Simulation summary

r²SCAN+rVV10 run on H/Si(001)-(2×1) (fully covered apart from the reacting sites), band of the antisymmetric deformation of SnH3 bonded to Ge (2 modes per cell) at the reacting site after the step SnH4(g) → SnH3* + H* (at the two atoms of one dimer (bare Ge and bare Ge)), computational cell 2.4 nm² in area (remark: not checked against measurements; this method's intensities are noisy on Si and Ge, and weak ones by twofold or more; the product may have lower forms) finished: per-cell infrared absorption intensity for light polarized normal to the surface = 6.7 km/mol
rev-vdW-DF2 run on α-cristobalite SiO2(101) with 4.9 single silanols per nm², band of the symmetric C-H stretch of CH3 bonded to Ga (2 modes per cell) at the reacting site after the step O-H* + GaMe3 → O-GaMe2* + CH4, 1.6 nm² cell (remark: not checked against measurements; the product may have lower forms) finished: per-cell infrared absorption intensity for light polarized normal to the surface = 3.2 km/mol